Calculations on KBaIrH6 [F-43m, #216] with r²SCAN shifted to the HSE06 gap yield a refractive index n (λ → ∞) of 1.87, a clamped-ion dielectric permittivity ε(∞) of 3.49, a real refractive index (589 nm) of 1.91, a νd of 30, a direct absorption onset at α = 1 μm⁻¹ of 4.69 eV and a theoretical absorption edge offset above Eg of 0.32 eV.
With r²SCAN+rVV10 shifted to the HSE06 gap, we obtain for RaThSb2 [R-3m] a refractive index n (λ → ∞) of 3.70, a clamped-ion dielectric permittivity ε(∞) of 13.7, a real refractive index (589 nm) of 3.35, a double refraction at long wavelengths of 0.203, a birefringence (λ = 589 nm) of 0.315 and a direct absorption onset at α = 1 μm⁻¹ of 0.86 eV.
Calculations on Rb3ZnB5O10 [P21/c] with r²SCAN shifted to the HSE06 gap yield a refractive index n (λ → ∞) of 1.54, a clamped-ion dielectric permittivity ε(∞) of 2.38, a real refractive index (589 nm) of 1.55, a double refraction at long wavelengths of 0.032, a birefringence (λ = 589 nm) of 0.034 and a νd of 71.
With r²SCAN shifted to the HSE06 gap, we obtain for YB12H12 [C2/c, #15] a refractive index n (λ → ∞) of 1.93, a clamped-ion dielectric permittivity ε(∞) of 3.72, a real refractive index (589 nm) of 2.05, a double refraction at long wavelengths of 0.042, a birefringence (λ = 589 nm) of 0.067 and a direct absorption onset at α = 1 μm⁻¹ of 1.70 eV.
With r²SCAN+U shifted to the HSE06 gap, we obtain for Li2UF6 [P-31m, #162] a refractive index n (λ → ∞) of 1.54, a clamped-ion dielectric permittivity ε(∞) of 2.36, a real refractive index (589 nm) of 1.55, a double refraction at long wavelengths of 0.010, a birefringence (λ = 589 nm) of 0.011 and a νd of 70.
With r²SCAN shifted to the HSE06 gap, we obtain for Ba2RuO5(OH) [Cm, #8] a refractive index n (λ → ∞) of 2.40, a clamped-ion dielectric permittivity ε(∞) of 5.78, a real refractive index (589 nm) of 2.46, a double refraction at long wavelengths of 0.315, a birefringence (λ = 589 nm) of 0.362 and a direct absorption onset at α = 1 μm⁻¹ of 1.41 eV.
Calculations on Tl2TiBr2F4 [I4/mmm, #139] with r²SCAN shifted to the HSE06 gap yield a refractive index n (λ → ∞) of 1.95, a clamped-ion dielectric permittivity ε(∞) of 3.79, a real refractive index (589 nm) of 2.01, a double refraction at long wavelengths of 0.006, a birefringence (λ = 589 nm) of 0.010 and a νd of 19.
With r²SCAN shifted to the HSE06 gap + SOC, we obtain for Cs6Po2O [P-3m1, #164] a refractive index n (λ → ∞) of 2.18, a clamped-ion dielectric permittivity ε(∞) of 4.74, a real refractive index (589 nm) of 2.50, a double refraction at long wavelengths of 0.032, a birefringence (λ = 589 nm) of 0.167 and a direct absorption onset at α = 1 μm⁻¹ of 1.97 eV.
Calculations on matlockite-type praseodymium oxychloride with r²SCAN shifted to the HSE06 gap yield a refractive index n (λ → ∞) of 1.99, a clamped-ion dielectric permittivity ε(∞) of 3.94, a real refractive index (589 nm) of 2.02, a double refraction at long wavelengths of 0.037, a birefringence (λ = 589 nm) of 0.040 and a νd of 42.
With r²SCAN shifted to the HSE06 gap, we obtain for Ra2LuBiO6 [Fm-3m, #225] a refractive index n (λ → ∞) of 2.09, a clamped-ion dielectric permittivity ε(∞) of 4.38, a real refractive index (589 nm) of 2.16, a νd of 18, a direct absorption onset at α = 1 μm⁻¹ of 3.25 eV and a theoretical absorption edge offset above Eg of 0.14 eV.
Calculations on Ce2ThO6 [I4/mmm, #139] with r²SCAN shifted to the HSE06 gap yield a refractive index n (λ → ∞) of 2.29, a clamped-ion dielectric permittivity ε(∞) of 5.26, a real refractive index (589 nm) of 2.41, a double refraction at long wavelengths of 0.001, a birefringence (λ = 589 nm) of 0.000 and a νd of 14.
Calculations on C8H9BCuF6N4 [P4/nbm, #125] with r²SCAN+rVV10 shifted to the HSE06 gap yield a refractive index n (λ → ∞) of 1.58, a clamped-ion dielectric permittivity ε(∞) of 2.49, a real refractive index (589 nm) of 1.60, a double refraction at long wavelengths of 0.007, a birefringence (λ = 589 nm) of 0.004 and a νd of 39.
Calculations on NaAu3TiSe4 [P-43m, #215] with r²SCAN+rVV10 shifted to the HSE06 gap yield a refractive index n (λ → ∞) of 2.85, a clamped-ion dielectric permittivity ε(∞) of 8.11, a real refractive index (589 nm) of 3.25, a direct absorption onset at α = 1 μm⁻¹ of 1.52 eV, a theoretical absorption edge offset above Eg of 0.51 eV and a direct absorption onset at α = 10 μm⁻¹ of 2.37 eV.
Calculations on Fe3OF5 [P1, #1] with r²SCAN+U shifted to the HSE06 gap yield a refractive index n (λ → ∞) of 1.74, a clamped-ion dielectric permittivity ε(∞) of 3.04, a real refractive index (589 nm) of 1.80, a double refraction at long wavelengths of 0.141, a birefringence (λ = 589 nm) of 0.203 and a direct absorption onset at α = 1 μm⁻¹ of 1.88 eV.
With r²SCAN+rVV10 shifted to the HSE06 gap, we obtain for lithium tartrate [C2221, #20] a refractive index n (λ → ∞) of 1.56, a clamped-ion dielectric permittivity ε(∞) of 2.44, a real refractive index (589 nm) of 1.58, a double refraction at long wavelengths of 0.088, a birefringence (λ = 589 nm) of 0.091 and a νd of 62.
With r²SCAN+U+rVV10 shifted to the HSE06 gap, we obtain for RbMgMoCl6 [P312, #149] a refractive index n (λ → ∞) of 1.73, a clamped-ion dielectric permittivity ε(∞) of 3.00, a real refractive index (589 nm) of 1.77, a double refraction at long wavelengths of 0.017, a birefringence (λ = 589 nm) of 0.021 and a νd of 30.
Calculations on magnesium silver antimonide [I-4c2, #120] with r²SCAN shifted to the HSE06 gap yield a refractive index n (λ → ∞) of 4.48, a clamped-ion dielectric permittivity ε(∞) of 20.1, a real refractive index (589 nm) of 4.86, a double refraction at long wavelengths of 0.010, a birefringence (λ = 589 nm) of 0.203 and a direct absorption onset at α = 1 μm⁻¹ of 0.75 eV.
Calculations on RbLiAl2Cl8 [R-3, #148] with r²SCAN+rVV10 shifted to the HSE06 gap yield a refractive index n (λ → ∞) of 1.66, a clamped-ion dielectric permittivity ε(∞) of 2.77, a real refractive index (589 nm) of 1.68, a double refraction at long wavelengths of 0.007, a birefringence (λ = 589 nm) of 0.008 and a νd of 52.
With r²SCAN+rVV10 shifted to the HSE06 gap, we obtain for RbBiMnTe3 [P21/m, #11] a refractive index n (λ → ∞) of 2.91, a clamped-ion dielectric permittivity ε(∞) of 8.46, a real refractive index (589 nm) of 3.55, a double refraction at long wavelengths of 0.352, a birefringence (λ = 589 nm) of 0.814 and a direct absorption onset at α = 1 μm⁻¹ of 2.31 eV.
With r²SCAN shifted to the HSE06 gap, we obtain for Cs3Pm(PO4)2 [P-3m1, #164] a refractive index n (λ → ∞) of 1.67, a clamped-ion dielectric permittivity ε(∞) of 2.80, a real refractive index (589 nm) of 1.69, a double refraction at long wavelengths of 0.022, a birefringence (λ = 589 nm) of 0.023 and a νd of 60.
Calculations on GdYSe2F2 [P4mm, #99] with r²SCAN shifted to the HSE06 gap yield a refractive index n (λ → ∞) of 2.50, a clamped-ion dielectric permittivity ε(∞) of 6.25, a real refractive index (589 nm) of 2.72, a double refraction at long wavelengths of 0.223, a birefringence (λ = 589 nm) of 0.356 and a direct absorption onset at α = 1 μm⁻¹ of 2.20 eV.
With r²SCAN+U shifted to the HSE06 gap, we obtain for Sr4FeOsO8 [Cmmm, #65] a refractive index n (λ → ∞) of 2.14, a clamped-ion dielectric permittivity ε(∞) of 4.59, a real refractive index (589 nm) of 2.28, a double refraction at long wavelengths of 0.091, a birefringence (λ = 589 nm) of 0.204 and a direct absorption onset at α = 1 μm⁻¹ of 2.73 eV.
Calculations on FrCoO2 [Cmcm, #63] with r²SCAN+U shifted to the HSE06 gap yield a refractive index n (λ → ∞) of 1.82, a clamped-ion dielectric permittivity ε(∞) of 3.32, a real refractive index (589 nm) of 1.88, a double refraction at long wavelengths of 0.327, a birefringence (λ = 589 nm) of 0.383 and a νd of 21.
With r²SCAN+rVV10 shifted to the HSE06 gap, we obtain for Sr2SnS4 [P21/c, #14] a refractive index n (λ → ∞) of 2.27, a clamped-ion dielectric permittivity ε(∞) of 5.13, a real refractive index (589 nm) of 2.38, a double refraction at long wavelengths of 0.049, a birefringence (λ = 589 nm) of 0.056 and a νd of 14.
With r²SCAN+rVV10 shifted to the HSE06 gap, we obtain for Hg2TeO4 [C2/c] a refractive index n (λ → ∞) of 2.22, a clamped-ion dielectric permittivity ε(∞) of 4.95, a real refractive index (589 nm) of 2.35, a double refraction at long wavelengths of 0.432, a birefringence (λ = 589 nm) of 0.526 and a direct absorption onset at α = 1 μm⁻¹ of 2.76 eV.
With r²SCAN+rVV10 shifted to the HSE06 gap, we obtain for C26H31NO4 [P1, #1] a refractive index n (λ → ∞) of 1.71, a clamped-ion dielectric permittivity ε(∞) of 2.93, a real refractive index (589 nm) of 1.75, a double refraction at long wavelengths of 0.139, a birefringence (λ = 589 nm) of 0.157 and a νd of 30.
With r²SCAN shifted to the HSE06 gap, we obtain for NH4YbP2O7 [P21/c, #14] a refractive index n (λ → ∞) of 1.51, a clamped-ion dielectric permittivity ε(∞) of 2.29, a real refractive index (589 nm) of 1.52, a double refraction at long wavelengths of 0.015, a birefringence (λ = 589 nm) of 0.016 and a νd of 94.
Calculations on NaLiZn3O4 [Cm, #8] with r²SCAN shifted to the HSE06 gap yield a refractive index n (λ → ∞) of 1.84, a clamped-ion dielectric permittivity ε(∞) of 3.39, a real refractive index (589 nm) of 1.90, a double refraction at long wavelengths of 0.035, a birefringence (λ = 589 nm) of 0.036 and a νd of 17.
Calculations on C4H10N4O2 [C2/c, #15] with r²SCAN+rVV10 shifted to the HSE06 gap yield a refractive index n (λ → ∞) of 1.64, a clamped-ion dielectric permittivity ε(∞) of 2.70, a real refractive index (589 nm) of 1.67, a double refraction at long wavelengths of 0.276, a birefringence (λ = 589 nm) of 0.303 and a νd of 36.
Calculations on Tl3ScSb2Se6 [C2/m, #12] with r²SCAN+rVV10 shifted to the HSE06 gap yield a refractive index n (λ → ∞) of 3.83, a clamped-ion dielectric permittivity ε(∞) of 14.7, a real refractive index (589 nm) of 5.33, a double refraction at long wavelengths of 0.027, a birefringence (λ = 589 nm) of 0.538 and a direct absorption onset at α = 1 μm⁻¹ of 1.58 eV.
With r²SCAN+U shifted to the HSE06 gap, we obtain for Na2Li2MnO4 [C2/m, #12] a refractive index n (λ → ∞) of 1.95, a clamped-ion dielectric permittivity ε(∞) of 3.80, a real refractive index (589 nm) of 2.04, a double refraction at long wavelengths of 0.166, a birefringence (λ = 589 nm) of 0.190 and a νd of 13.
With r²SCAN+rVV10 shifted to the HSE06 gap, we obtain for Rb2CaCeSe4 [P2/m, #10] a refractive index n (λ → ∞) of 2.27, a clamped-ion dielectric permittivity ε(∞) of 5.16, a real refractive index (589 nm) of 2.61, a double refraction at long wavelengths of 0.212, a birefringence (λ = 589 nm) of 0.433 and a direct absorption onset at α = 1 μm⁻¹ of 2.17 eV.